{"formula": "CuAu-I ordered InGaAs2", "sg": "P-4m2", "case": "+1% uniaxial strain along [110]", "xc": "PBE", "cell volume per atom [A^3/atom]": 26.9}